Be3P2 (space group P42/nmc), element: Be by r²SCAN => field gradient Vzz at Be -0.35 10²¹ V/m², asymmetry η of the gradient at Be 0.75, quadrupole coupling of ⁹Be 0.448 MHz, quadrupole resonance frequency of ⁹Be 0.244 MHz